At the HSE06 level, C15H17CuN5O in P21 shows a computed band gap of 2.8 eV.

According to r²SCAN+rVV10, HfZrN2I2 in Pmm2 has a computed band gap of 1.8 eV.

According to HSE06, CaHf2TiN4 in Imma has a computed band gap of 0.0 eV.

At the HSE06 level, triclinic La2SiO7C in P-1 shows a computed band gap of 6.3 eV.

At the HSE06 level, tetragonal RuCuO4 in I41/a shows a computed band gap of 0.0 eV.

According to r²SCAN, rhombohedral Al4Ir2NiY in R-3m has a computed band gap of 0.0 eV.

At the HSE06 level, rhombohedral Ce3Na3GeS8 in R-3m shows a computed band gap of 0.0 eV.

At the HSE06 level, monoclinic RbH2PO4 in P21/c shows a computed band gap of 7.1 eV.